{"compound": "MgHfO3", "space_group": "R-3", "system": "(10-11) surface, 17.5 Å film", "method": "LDA", "ionization potential (IP) [eV]": 6.60}